Task: estimate the r2SCAN+U shifted to the HSE06 gap result for Na3Fe2PdO6 (space group C2/m).
Answer: static refractive index n(0) 2.15, optical permittivity ε_opt 4.64, real refractive index (589 nm) 2.28, long-wavelength birefringence 0.309, 589 nm birefringence 0.387 and direct absorption onset at α = 1 μm⁻¹ 2.74 eV

Q: What does r2SCAN+rVV10 shifted to the HSE06 gap give for RbAgScCl5 (space group C2/c)?
A: The static refractive index n(0) is 1.78, the optical permittivity ε_opt is 3.17, the real refractive index (589 nm) is 1.82, the long-wavelength birefringence is 0.050, the 589 nm birefringence is 0.058 and the constringence is 27.

Task: estimate the r2SCAN shifted to the HSE06 gap + SOC result for Bi2S6O21 (space group P-1).
Answer: static refractive index n(0) 1.76, optical permittivity ε_opt 3.08, real refractive index (589 nm) 1.78, long-wavelength birefringence 0.036, 589 nm birefringence 0.040 and constringence 37

Q: What does r2SCAN+rVV10 shifted to the HSE06 gap give for Fe2VS3 (iron vanadium sulfide) (space group P21/m)?
A: The static refractive index n(0) is 3.61, the optical permittivity ε_opt is 13.0, the real refractive index (589 nm) is 3.71, the long-wavelength birefringence is 1.401, the 589 nm birefringence is 1.205 and the direct absorption onset at α = 1 μm⁻¹ is 0.91 eV.

Task: estimate the r2SCAN shifted to the HSE06 gap result for Li2ZnSnS4 (space group Pc).
Answer: static refractive index n(0) 2.18, optical permittivity ε_opt 4.73, real refractive index (589 nm) 2.27, long-wavelength birefringence 0.022, 589 nm birefringence 0.028 and constringence 16

Task: estimate the r2SCAN shifted to the HSE06 gap result for CeHfGe2O8 (space group I-4m2).
Answer: static refractive index n(0) 2.00, optical permittivity ε_opt 4.00, real refractive index (589 nm) 2.06, long-wavelength birefringence 0.033, 589 nm birefringence 0.028 and constringence 22

Q: What does r2SCAN shifted to the HSE06 gap + SOC give for 12R-plumbous iodide (space group R-3m)?
A: The static refractive index n(0) is 2.57, the optical permittivity ε_opt is 6.60, the real refractive index (589 nm) is 2.99, the long-wavelength birefringence is 0.086, the 589 nm birefringence is 0.260 and the direct absorption onset at α = 1 μm⁻¹ is 2.11 eV.
Experiment gives PbI2 (2H, P-3m1) an electronic permittivity of 5.9 (along c). Experiment gives PbI2 (P-3m1) a refractive index of 2.7.

Q: What does r2SCAN+rVV10 shifted to the HSE06 gap give for LiBaAs (lithium barium arsenide) (space group P-6m2)?
A: The static refractive index n(0) is 2.86, the optical permittivity ε_opt is 8.18, the real refractive index (589 nm) is 3.59, the long-wavelength birefringence is 0.349, the 589 nm birefringence is 0.042 and the direct absorption onset at α = 1 μm⁻¹ is 1.24 eV.